Simulation summary

Ta₃Se (space group Pm-3n) | WC | density of states N(E) averaged over approximately EF ± 0.2 eV 0.514 states/eV per atom
W₂B (space group I4/mcm), -1.5% (110) biaxial strain | MS2 | density of states N(E) averaged over approximately EF ± 0.2 eV 0.559 states/eV per atom